Simulation summary

- 4H-silicon carbide [P63mc, hexagonal], complex formed by arsenic substituting for silicon and magnesium substituting for silicon, 4H polytype, charge +1, spin 1, on the hexagonal site of Si and the quasi-cubic site of Si, about Cs symmetry, nucleus: Si with 4 C at 1.86 to 1.90 Å, 1.86 Å from the atom with the most spin: DD-PBE0 on HSE06 geometries (remark: the isotropic part lacks core polarization) ²⁹Si Fermi contact term 13.2 MHz, axial component b of the ²⁹Si hyperfine tensor (A∥ = a + 2b) 0.10 MHz
- diamond cubic silicon [Fd-3m, cubic], complex formed by a substitutional platinum dopant and a substitutional antimony dopant, charge 0, spin 1/2, about Cs symmetry, nucleus: Si with 1 Pt at 2.30 Å and 3 Si at 2.32 to 2.41 Å, 2.3 Å from the atom with the most spin, mean of 2 alike: PBEsol on HSE06 geometries (remark: rough, as it's sensitive to the k-mesh; the isotropic part lacks core polarization) ²⁹Si Fermi contact term -7.54 MHz, axial component b of the ²⁹Si hyperfine tensor (A∥ = a + 2b) -3.64 MHz